Relaxed structures from a DFT study of interstitial O near the interface of SiO2 on the polar faces of GaN

They can include metastable forms and reference structures, such as a clean host or a free molecule. Learned potentials proposed many of the starting structures, and made any amorphous part.

A periodic cell (Ga79H6N75O74Si33, charge +2), relaxed in r2SCAN:
267
Lattice="11.4786 0 0 -0.4415 11.4701 0 0.483 -0.349 25.1699" pbc="T T T"
N 2.286 8.852 0.446
N 8.446 7.207 0.498
N 4.578 11.111 0.612
N 9.364 4.188 0.711
N 3.207 5.738 0.727
N 0.102 6.484 0.721
N 5.393 8.011 0.69
N 6.233 4.888 0.755
N 10.693 9.563 0.835
N 7.705 10.347 0.844
N 1.872 0.462 0.86
N 10.297 1.189 0.918
N 7.179 1.925 0.902
N 0.993 3.473 0.862
N 4.088 2.725 0.971
Ga 4.055 9.345 1.224
Ga 3.703 0.882 1.349
Ga 8 5.444 1.268
Ga 1.86 7.067 1.269
Ga 10.234 7.736 1.251
Ga 7.183 8.543 1.321
Ga 1.01 10.089 1.327
Ga 6.745 0.108 1.384
Ga 8.959 2.436 1.435
Ga 2.744 4.003 1.446
Ga 11.105 4.746 1.365
Ga 4.978 6.209 1.38
Ga 0.548 1.706 1.502
Ga 5.862 3.189 1.522
Ga 9.436 10.885 1.492
N 4.07 9.308 3.234
N 6.733 0.111 3.348
N 3.664 0.883 3.335
N 11.129 4.723 3.331
N 8.04 5.496 3.267
N 4.965 6.253 3.326
N 1.877 7.042 3.261
N 10.231 7.771 3.251
N 7.17 8.528 3.285
N 1.003 10.059 3.295
N 0.567 1.673 3.429
N 8.932 2.435 3.394
N 5.851 3.188 3.439
N 2.75 3.977 3.385
N 9.398 10.834 3.422
Ga 0.1 6.523 3.912
Ga 8.491 7.26 3.946
Ga 5.397 8.044 3.935
Ga 2.329 8.804 3.949
Ga 1.898 0.366 3.963
Ga 10.268 1.159 4.013
Ga 7.17 1.89 4.005
Ga 4.068 2.67 4
Ga 0.98 3.472 4
Ga 9.357 4.238 3.966
Ga 6.295 4.993 3.984
Ga 3.194 5.773 3.961
Ga 10.723 9.53 3.957
Ga 7.616 10.304 3.974
Ga 4.526 11.069 3.964
N 1.884 0.359 5.918
N 7.151 1.898 5.944
N 0.981 3.452 5.94
N 9.354 4.237 5.925
N 6.28 4.994 5.936
N 3.204 5.764 5.918
N 0.105 6.517 5.894
N 8.491 7.272 5.918
N 5.407 8.036 5.918
N 2.328 8.802 5.923
N 10.728 9.538 5.921
N 7.613 10.307 5.934
N 4.526 11.069 5.934
N 10.264 1.143 5.958
N 4.066 2.676 5.953
Ga 0.573 1.645 6.54
Ga 8.92 2.433 6.521
Ga 2.746 3.984 6.543
Ga 11.132 4.734 6.538
Ga 9.39 10.806 6.548
Ga 6.733 0.112 6.577
Ga 3.636 0.876 6.56
Ga 5.845 3.205 6.558
Ga 8.029 5.506 6.592
Ga 4.961 6.262 6.594
Ga 1.868 7.021 6.551
Ga 10.252 7.777 6.572
Ga 7.167 8.536 6.59
Ga 4.089 9.295 6.593
Ga 0.997 10.066 6.588
N 8.904 2.42 8.442
N 6.742 0.111 8.537
N 3.633 0.877 8.514
N 0.589 1.616 8.484
N 5.843 3.211 8.506
N 2.736 3.989 8.481
N 11.139 4.706 8.492
N 1.872 7.008 8.51
N 9.408 10.791 8.5
N 8.01 5.504 8.555
N 4.964 6.25 8.574
N 10.244 7.777 8.55
N 7.175 8.537 8.564
N 4.098 9.286 8.575
N 1.002 10.066 8.57
Ga 10.255 1.153 9.012
Ga 7.154 1.921 9.133
Ga 4.055 2.699 9.062
Ga 0.995 3.4 9.101
Ga 9.347 4.19 9.079
Ga 0.107 6.495 9.12
Ga 1.898 0.375 9.236
Ga 3.189 5.742 9.201
Ga 8.482 7.264 9.232
Ga 5.438 8.009 9.239
Ga 2.309 8.77 9.179
Ga 10.726 9.548 9.216
Ga 7.656 10.323 9.19
Ga 4.528 11.103 9.15
Ga 6.258 4.96 9.26
N 10.224 1.178 10.889
N 4.014 2.733 10.945
N 0.977 3.325 11.041
N 9.336 4.168 10.98
N 7.12 1.929 11.075
N 0.096 6.47 11.068
N 2.333 8.747 11.138
N 7.726 10.351 11.141
N 4.518 11.115 11.139
N 3.185 5.732 11.154
N 8.47 7.255 11.244
N 1.931 0.381 11.286
N 6.232 4.938 11.285
N 5.457 8.031 11.26
N 10.77 9.521 11.265
Ga 11.136 4.626 11.514
Ga 4.091 9.31 11.53
Ga 6.781 0.147 11.718
Ga 0.435 1.553 11.704
Ga 8.909 2.41 11.658
Ga 10.268 7.704 11.701
Ga 9.511 10.935 11.718
Ga 3.746 1.031 11.757
Ga 5.732 3.096 11.751
Ga 2.7 3.929 11.758
Ga 8.052 5.399 11.783
Ga 1.846 6.963 11.849
Ga 7.224 8.622 11.94
Ga 1.085 10.038 11.944
Ga 4.91 6.238 11.976
O 10.965 0.401 13.2
O 4.908 2.058 13.213
H 2.661 3.798 13.289
O 11.173 4.439 13.3
O 8.931 2.058 13.435
H 1.624 6.893 13.377
O 6.665 -0.113 13.47
O 8.498 5.037 13.505
O 7.383 8.991 13.72
O 1.458 9.8 13.686
O 4.837 6.32 13.794
Si 9.973 5.082 14.117
O 10.348 6.768 14.072
Si 9.833 1.022 14.276
Si 7.094 10.423 14.45
Si 5.003 2.469 14.815
O 6.157 3.636 14.845
O 3.204 8.097 14.783
O 8.525 11.192 14.759
Si 2.411 9.508 14.942
O 3.569 10.658 14.958
Si 3.943 6.685 15.095
O 9.641 7.526 15.068
O 3.546 3.001 15.28
O 2.783 5.534 15.285
O 10.565 1.828 15.465
O 10.105 4.547 15.611
O 5.415 1.241 15.765
O 7.536 5.878 15.831
O 6.125 10.312 15.755
O 1.011 3.524 15.879
Si 2.531 4.072 15.955
Si 4.734 11.118 16.002
Si 6.912 4.354 16.104
Si 10.93 3.244 16.18
Si 8.593 7.024 16.316
O 1.59 9.507 16.316
O 4.793 6.836 16.5
O 7.983 3.317 16.727
O 8.215 8.579 16.654
O 10.557 9.899 16.873
O 5.755 4.55 17.222
O 2.842 4.19 17.508
Si 0.546 9.59 17.526
Si 9.071 9.694 17.501
O 4.196 10.823 17.494
O 10.4 3.162 17.716
O 9.227 6.487 17.709
O 8.191 11.04 17.708
Si 5.359 6.013 17.808
Si 8.814 3.195 18.134
O 0.553 8.174 18.332
O 6.724 6.559 18.539
O 0.991 10.796 18.532
O 8.434 1.863 18.942
Si 2.886 4.92 18.929
O 4.211 5.868 18.936
Si 8.238 6.059 18.949
Si 4.878 -0.184 19.03
Si 8.017 0.311 19.037
O 9.404 9.206 19.014
O 6.435 0.173 19.148
O 8.391 4.451 19.071
O 1.575 5.833 19.179
O 4.05 1.187 19.296
Si 1.046 7.3 19.609
Si 1.228 -0.104 20.046
O 2.997 3.696 19.957
O 4.02 10.063 20.03
O 1.675 1.441 20.24
Si 3.157 2.128 20.275
O 8.678 6.72 20.344
O 2.291 8.065 20.29
Si 9.478 10.12 20.362
O 8.174 11.067 20.373
O 10.72 11.15 20.436
O 11.297 7.086 20.665
Si 2.868 9.409 20.971
O 1.687 10.511 21.083
Si 9.828 7.379 21.272
O 9.597 8.972 21.483
O 3.929 2.191 21.695
O 5.4 0.062 22.327
O 3.246 8.985 22.509
Si 4.811 1.474 22.809
O 9.642 6.737 22.781
O 5.726 8.951 23.41
O 4.913 4.458 23.515
O 1.125 7.632 23.503
O 9.753 2.22 23.64
O 6.013 2.251 23.591
O 8.361 4.422 23.637
O 11.056 4.58 23.551
O 2.316 5.016 23.573
O 6.963 6.551 23.653
O 7.774 -0.248 23.819
O 1.114 1.202 23.751
O 4.268 6.894 23.794
O 8.317 8.631 23.807
Si 2.267 8.706 23.789
Ga 5.59 10.685 23.789
O 9.905 10.651 23.838
O 3.702 0.968 23.948
Ga 0.755 5.889 23.919
Si 8.525 7.043 23.911
O 1.575 10.185 23.901
Ga 6.607 4.034 23.969
Ga 10.846 0.892 24.101
Si 9.783 3.764 24.051
Si 3.761 5.372 24.097
Si 5.725 7.548 24.084
Si 8.437 10.161 24.238
Si 2.288 0.262 24.264
H 7.642 1.542 25.046
H 1.486 3.073 25.007
H 11.126 9.338 24.987
H 4.649 2.407 25.125

A periodic cell (Ga79H6N75O74Si33, charge +1, net moment 1 μB), relaxed in HSE06:
267
Lattice="11.4786 0 0 -0.4415 11.4701 0 0.483 -0.349 25.1699" pbc="T T T"
N 2.306 8.87 0.444
N 8.465 7.23 0.518
N 4.602 11.135 0.604
N 9.389 4.209 0.706
N 6.257 4.906 0.744
N 3.232 5.757 0.717
N 0.125 6.5 0.728
N 5.419 8.038 0.69
N 10.719 9.587 0.831
N 1.9 0.482 0.857
N 10.322 1.211 0.913
N 7.206 1.948 0.895
N 1.02 3.494 0.855
N 7.73 10.372 0.85
N 4.12 2.746 0.965
Ga 4.08 9.372 1.214
Ga 3.732 0.907 1.344
Ga 8.021 5.457 1.264
Ga 1.889 7.083 1.263
Ga 10.264 7.76 1.255
Ga 7.205 8.57 1.328
Ga 1.036 10.111 1.321
Ga 6.767 0.136 1.377
Ga 8.984 2.456 1.431
Ga 2.775 4.021 1.434
Ga 11.13 4.761 1.366
Ga 5.007 6.228 1.365
Ga 0.573 1.729 1.494
Ga 5.891 3.211 1.517
Ga 9.464 10.911 1.491
N 1.909 7.072 3.246
N 10.263 7.802 3.247
N 4.103 9.34 3.218
N 6.765 0.146 3.34
N 3.697 0.915 3.325
N 11.159 4.751 3.326
N 8.072 5.524 3.258
N 4.999 6.283 3.308
N 7.202 8.56 3.282
N 1.034 10.091 3.285
N 0.598 1.706 3.416
N 8.964 2.465 3.384
N 5.887 3.219 3.43
N 2.782 4.007 3.37
N 9.431 10.868 3.416
Ga 1.929 0.403 3.943
Ga 3.229 5.804 3.938
Ga 0.134 6.552 3.895
Ga 8.521 7.288 3.934
Ga 5.426 8.074 3.915
Ga 2.363 8.835 3.924
Ga 10.754 9.564 3.943
Ga 4.559 11.101 3.947
Ga 10.301 1.197 4.001
Ga 7.205 1.925 3.996
Ga 4.105 2.704 3.981
Ga 1.014 3.501 3.988
Ga 9.386 4.266 3.955
Ga 6.327 5.024 3.968
Ga 7.647 10.341 3.958
N 1.921 0.405 5.897
N 10.304 1.189 5.947
N 7.196 1.939 5.935
N 4.112 2.717 5.931
N 1.02 3.49 5.927
N 9.387 4.269 5.912
N 6.32 5.03 5.92
N 3.246 5.805 5.889
N 0.143 6.556 5.875
N 8.527 7.306 5.907
N 5.443 8.073 5.893
N 2.37 8.839 5.893
N 10.762 9.58 5.906
N 7.65 10.348 5.917
N 4.566 11.107 5.916
Ga 3.679 0.92 6.52
Ga 0.612 1.686 6.523
Ga 8.961 2.47 6.517
Ga 5.889 3.243 6.54
Ga 2.794 4.025 6.506
Ga 11.165 4.77 6.505
Ga 1.914 7.058 6.516
Ga 10.292 7.813 6.54
Ga 1.045 10.104 6.537
Ga 9.425 10.854 6.517
Ga 6.774 0.154 6.551
Ga 8.068 5.535 6.572
Ga 5.004 6.298 6.565
Ga 7.201 8.576 6.553
Ga 4.13 9.33 6.561
N 2.793 4.047 8.437
N 6.788 0.164 8.512
N 3.683 0.933 8.474
N 0.633 1.672 8.486
N 8.953 2.464 8.45
N 5.895 3.257 8.497
N 11.165 4.757 8.454
N 8.053 5.535 8.543
N 5.017 6.298 8.541
N 1.92 7.056 8.467
N 10.286 7.829 8.528
N 7.208 8.588 8.526
N 4.141 9.33 8.546
N 1.058 10.115 8.513
N 9.441 10.858 8.471
Ga 10.294 1.201 9.013
Ga 4.099 2.756 9.028
Ga 1.049 3.492 9.03
Ga 7.2 1.966 9.126
Ga 9.392 4.234 9.082
Ga 0.164 6.532 9.059
Ga 2.35 8.813 9.139
Ga 10.776 9.629 9.126
Ga 4.571 11.153 9.094
Ga 1.961 0.409 9.158
Ga 6.294 5.011 9.239
Ga 3.243 5.797 9.169
Ga 8.502 7.309 9.158
Ga 5.478 8.052 9.206
Ga 7.691 10.369 9.153
N 10.309 1.222 10.926
N 4.061 2.792 10.912
N 1.037 3.464 10.971
N 9.383 4.206 11.002
N 0.144 6.528 11.009
N 7.18 1.968 11.087
N 3.241 5.807 11.099
N 2.375 8.813 11.095
N 10.827 9.607 11.138
N 7.76 10.397 11.098
N 4.549 11.173 11.067
N 8.508 7.315 11.181
N 5.498 8.082 11.242
N 1.989 0.43 11.259
N 6.275 4.997 11.291
Ga 0.576 1.69 11.43
Ga 10.317 7.811 11.394
Ga 11.176 4.716 11.509
Ga 4.135 9.371 11.456
Ga 6.806 0.171 11.676
Ga 3.802 1.088 11.705
Ga 8.974 2.433 11.687
Ga 5.776 3.143 11.712
Ga 2.768 4.018 11.732
Ga 8.106 5.466 11.738
Ga 9.535 10.947 11.711
Ga 1.9 7.019 11.828
Ga 7.266 8.677 11.905
Ga 1.112 10.075 11.903
Ga 4.927 6.298 11.973
O 4.91 2.076 13.186
O 10.694 0.049 13.321
H 2.693 3.876 13.252
O 11.208 4.548 13.313
H 1.681 6.915 13.337
O 6.102 11.247 13.392
O 9.021 2.095 13.478
O 8.563 5.266 13.503
O 1.406 9.686 13.641
O 7.46 9.006 13.699
O 4.743 6.376 13.804
Si 9.953 4.939 14.17
Si 9.729 0.898 14.325
Si 6.972 10.384 14.428
O 10.456 6.634 14.594
Si 4.954 2.404 14.8
O 8.677 -0.183 14.936
O 6.127 3.554 14.921
O 3.1 8.05 14.991
Si 2.286 9.451 14.956
O 3.41 10.629 14.986
Si 3.872 6.638 15.143
O 3.5 2.925 15.28
O 2.747 5.454 15.333
O 10.579 1.618 15.514
O 9.789 7.325 15.453
O 9.986 4.251 15.589
O 5.357 1.149 15.717
O 5.949 10.161 15.677
O 0.954 3.432 15.908
O 7.502 5.728 15.937
Si 2.483 3.985 15.966
Si 4.622 11.043 15.981
Si 10.897 3.037 16.213
Si 6.843 4.207 16.218
O 1.379 9.523 16.278
O 4.77 6.706 16.544
Si 8.444 6.875 16.553
O 8.084 8.43 16.754
O 7.908 3.186 16.855
O 10.374 9.835 16.915
O 5.686 4.417 17.318
O 2.788 4.078 17.524
Si 0.394 9.571 17.527
O 4.148 10.792 17.5
Si 8.914 9.604 17.571
O 10.356 3.018 17.753
O 7.981 10.899 17.787
Si 5.277 5.887 17.868
O 9.157 6.347 17.881
Si 8.786 3.054 18.226
O 0.457 8.15 18.327
O 0.83 10.784 18.522
O 6.663 6.394 18.621
Si 2.775 4.83 18.933
Si 4.764 -0.208 19.038
O 8.423 1.723 19.03
O 4.119 5.757 18.979
Si 7.889 0.208 19.126
O 1.474 5.777 19.099
Si 8.158 5.895 19.11
O 9.287 9.117 19.067
O 6.307 0.178 19.238
O 8.368 4.296 19.195
O 3.913 1.152 19.267
Si 0.968 7.24 19.574
O 2.81 3.625 19.982
O 3.886 10.03 20.006
Si 1.108 -0.179 20.064
O 2.24 7.961 20.245
O 1.606 1.335 20.337
Si 3.067 2.069 20.31
Si 9.381 10.044 20.405
O 8.04 10.936 20.442
O 10.586 11.114 20.434
O 8.597 6.603 20.472
O 11.227 7.011 20.636
Si 2.771 9.318 20.945
O 1.521 10.339 21.042
Si 9.795 7.309 21.317
O 9.569 8.899 21.505
O 3.939 2.176 21.661
O 5.352 0.052 22.339
O 3.205 8.913 22.458
Si 4.829 1.486 22.802
O 9.659 6.727 22.84
O 5.73 8.971 23.404
O 4.939 4.51 23.495
O 11.076 4.596 23.549
O 1.109 7.66 23.54
O 9.791 2.243 23.628
O 6.035 2.264 23.56
O 8.373 4.421 23.642
O 2.344 5.064 23.564
O 1.13 1.196 23.748
O 6.982 6.58 23.662
O 7.796 -0.24 23.821
O 4.281 6.935 23.814
O 8.332 8.647 23.826
Si 2.284 8.706 23.795
Ga 5.611 10.71 23.775
O 9.916 10.665 23.837
Ga 0.775 5.902 23.937
O 1.662 10.214 23.884
O 3.706 1.047 23.956
Ga 6.612 4.02 23.959
Si 8.533 7.063 23.951
Ga 10.864 0.905 24.106
Si 9.802 3.781 24.051
Si 3.791 5.405 24.09
Si 5.744 7.576 24.09
Si 2.323 0.29 24.27
Si 8.454 10.178 24.253
H 7.664 1.564 25.041
H 1.511 3.093 25.003
H 11.148 9.358 24.986
H 4.682 2.417 25.12

A periodic cell (Ga79H6N75O74Si33), relaxed in HSE06:
267
Lattice="11.4786 0 0 -0.4415 11.4701 0 0.483 -0.349 25.1699" pbc="T T T"
N 2.307 8.848 0.432
N 8.461 7.207 0.506
N 4.604 11.109 0.63
N 9.384 4.187 0.703
N 3.224 5.731 0.728
N 0.121 6.481 0.724
N 5.409 8.009 0.698
N 6.251 4.882 0.758
N 10.713 9.565 0.831
N 1.889 0.448 0.861
N 10.316 1.193 0.913
N 7.199 1.928 0.915
N 1.012 3.467 0.859
N 7.727 10.357 0.865
N 4.11 2.725 0.988
Ga 4.072 9.345 1.228
Ga 8.017 5.437 1.267
Ga 1.882 7.064 1.266
Ga 10.256 7.737 1.254
Ga 7.199 8.549 1.327
Ga 1.033 10.08 1.323
Ga 6.765 0.117 1.406
Ga 3.721 0.883 1.358
Ga 8.979 2.437 1.44
Ga 11.125 4.741 1.367
Ga 4.998 6.201 1.38
Ga 0.567 1.702 1.504
Ga 5.881 3.188 1.538
Ga 2.762 3.997 1.451
Ga 9.462 10.893 1.502
N 1.895 7.052 3.249
N 10.246 7.78 3.243
N 4.087 9.321 3.225
N 3.675 0.894 3.337
N 11.142 4.729 3.322
N 8.056 5.502 3.256
N 4.982 6.261 3.318
N 7.186 8.54 3.28
N 1.019 10.071 3.283
N 6.75 0.126 3.359
N 0.581 1.682 3.422
N 8.949 2.444 3.391
N 5.865 3.197 3.448
N 2.761 3.984 3.379
N 9.417 10.851 3.422
Ga 0.116 6.528 3.901
Ga 8.503 7.266 3.935
Ga 5.41 8.054 3.923
Ga 2.344 8.819 3.932
Ga 10.739 9.544 3.946
Ga 1.908 0.38 3.965
Ga 10.285 1.177 4.025
Ga 7.189 1.908 4.014
Ga 4.079 2.684 4.005
Ga 0.994 3.479 3.998
Ga 9.37 4.247 3.963
Ga 6.313 5.004 3.981
Ga 3.211 5.777 3.95
Ga 7.634 10.318 3.972
Ga 4.539 11.083 3.962
N 1.888 0.387 5.917
N 7.167 1.924 5.947
N 0.989 3.47 5.927
N 9.363 4.254 5.912
N 6.297 5.011 5.926
N 3.221 5.771 5.894
N 0.119 6.529 5.873
N 8.498 7.283 5.897
N 5.418 8.057 5.893
N 2.344 8.834 5.892
N 10.741 9.562 5.897
N 7.629 10.329 5.924
N 4.538 11.096 5.923
N 10.279 1.171 5.969
N 4.07 2.701 5.953
Ga 8.933 2.461 6.533
Ga 11.14 4.74 6.527
Ga 1.897 7.045 6.5
Ga 10.263 7.797 6.531
Ga 9.409 10.826 6.538
Ga 6.749 0.135 6.561
Ga 3.644 0.9 6.55
Ga 0.588 1.68 6.561
Ga 5.85 3.226 6.552
Ga 2.742 4.002 6.552
Ga 8.045 5.517 6.588
Ga 4.976 6.279 6.567
Ga 7.181 8.553 6.564
Ga 4.105 9.317 6.567
Ga 1.008 10.087 6.569
N 1.916 7.054 8.425
N 6.755 0.148 8.516
N 3.633 0.911 8.499
N 0.597 1.679 8.515
N 8.912 2.465 8.459
N 5.833 3.241 8.499
N 2.706 4.02 8.491
N 11.129 4.724 8.469
N 4.978 6.281 8.529
N 10.252 7.806 8.484
N 7.188 8.565 8.526
N 4.117 9.323 8.541
N 1.006 10.101 8.543
N 9.426 10.819 8.486
N 8.019 5.518 8.551
Ga 10.258 1.182 9.002
Ga 0.147 6.529 8.993
Ga 7.153 1.959 9.118
Ga 4.038 2.738 9.053
Ga 9.361 4.232 9.121
Ga 2.323 8.804 9.129
Ga 4.536 11.142 9.111
Ga 1.896 0.407 9.215
Ga 0.964 3.469 9.18
Ga 6.25 4.996 9.238
Ga 3.202 5.783 9.167
Ga 8.501 7.292 9.188
Ga 5.451 8.035 9.195
Ga 10.736 9.553 9.195
Ga 7.665 10.35 9.152
N 10.22 1.2 10.876
N 3.973 2.774 10.937
N 0.206 6.536 10.857
N 7.111 1.974 11.063
N 9.339 4.225 11.059
N 3.209 5.783 11.088
N 2.361 8.816 11.075
N 7.731 10.385 11.097
N 4.521 11.165 11.092
N 0.881 3.445 11.203
N 8.495 7.285 11.163
N 5.472 8.069 11.21
N 10.776 9.503 11.236
N 1.916 0.425 11.262
N 6.194 4.976 11.258
Ga 4.115 9.357 11.453
Ga 8.908 2.432 11.642
Ga 11.086 4.861 11.596
Ga 6.787 0.176 11.674
Ga 3.733 1.061 11.716
Ga 0.419 1.589 11.694
Ga 5.704 3.133 11.713
Ga 10.333 7.612 11.657
Ga 9.527 10.928 11.659
Ga 2.701 4.016 11.775
Ga 8.002 5.467 11.763
Ga 1.877 7.017 11.769
Ga 7.259 8.637 11.862
Ga 1.084 10.055 11.89
Ga 4.885 6.296 11.954
O 10.603 6.072 13.043
O 10.964 0.38 13.161
O 4.871 2.064 13.191
H 2.723 3.968 13.305
H 1.652 6.966 13.281
O 6.645 -0.133 13.415
O 8.941 2.031 13.407
O 8.165 5.334 13.555
O 7.402 8.969 13.65
O 1.473 9.829 13.633
O 4.684 6.509 13.768
Si 9.823 0.97 14.226
Si 9.583 5.617 14.238
Si 7.081 10.389 14.363
O 8.506 11.151 14.692
Si 4.932 2.44 14.795
O 6.005 3.679 14.861
Si 2.34 9.567 14.944
O 3.584 10.62 14.929
O 10.127 4.297 14.963
O 2.975 8.087 15.018
Si 3.838 6.726 15.128
O 3.469 2.905 15.294
O 2.803 5.477 15.339
O 9.591 6.871 15.262
O 10.554 1.719 15.454
O 5.4 1.213 15.729
O 0.947 3.519 15.681
O 6.128 10.274 15.678
Si 10.859 3.24 15.933
Si 2.465 4.011 15.922
O 7.313 5.933 16.002
Si 4.754 11.084 15.954
Si 6.727 4.4 16.127
O 1.466 9.83 16.265
Si 8.477 7.024 16.41
O 4.738 6.867 16.509
O 8.193 8.613 16.618
O 7.865 3.4 16.666
O 10.415 10.115 16.8
O 5.573 4.523 17.261
Si 0.413 9.915 17.45
O 10.293 3.379 17.462
O 2.612 4.035 17.505
Si 8.972 9.773 17.454
O 4.277 10.757 17.464
O 8.034 11.069 17.657
Si 5.208 6.01 17.815
O 9.04 6.558 17.85
Si 8.755 3.285 18.019
O 0.414 8.557 18.325
O 0.815 11.133 18.449
O 1.002 6.135 18.631
O 6.523 6.502 18.666
O 8.441 1.917 18.796
O 3.972 5.862 18.844
Si 2.872 4.681 18.931
Si 7.974 0.392 18.987
Si 8.059 6.048 19.035
O 9.337 9.324 18.974
Si 4.463 11.142 19.024
O 8.297 4.445 19.061
O 6.405 0.212 19.201
O 3.957 0.927 19.366
Si 0.804 7.529 19.488
O 1.472 5.198 19.636
O 3.356 3.497 19.861
Si 1.209 -0.047 20.048
O 4.087 9.852 19.956
O 2.185 7.98 20.18
O 8.646 -0.231 20.323
Si 3.235 1.985 20.342
Si 9.423 10.193 20.346
O 1.686 1.465 20.394
O 8.508 6.698 20.432
O 10.744 11.099 20.535
O 11.123 7.3 20.601
Si 2.86 9.285 20.868
O 1.737 10.447 20.888
Si 9.665 7.452 21.273
O 9.343 9.03 21.453
O 4.003 2.125 21.739
O 5.382 0.002 22.381
O 3.201 8.858 22.402
O 9.61 6.797 22.777
Si 4.879 1.432 22.868
O 5.694 8.936 23.42
O 4.929 4.455 23.523
O 11.039 4.63 23.539
O 1.113 7.643 23.531
O 6.075 2.219 23.627
O 9.819 2.236 23.618
O 8.367 4.408 23.643
O 2.334 5.021 23.579
O 6.967 6.554 23.665
O 7.801 -0.255 23.834
O 1.145 1.168 23.753
O 4.271 6.891 23.813
Si 2.299 8.68 23.758
O 1.696 10.195 23.844
Ga 5.625 10.666 23.824
Ga 0.777 5.891 23.93
Si 8.516 7.051 23.94
O 8.29 8.636 23.859
O 9.923 10.642 23.852
O 3.737 1.004 24.006
Si 9.799 3.772 24.049
Ga 6.612 3.995 23.983
Ga 10.874 0.887 24.108
Si 3.783 5.362 24.103
Si 5.728 7.541 24.102
Si 2.337 0.261 24.276
Si 8.457 10.165 24.269
H 1.511 3.065 25.008
H 11.139 9.34 24.987
H 7.64 1.544 25.061
H 4.672 2.402 25.145
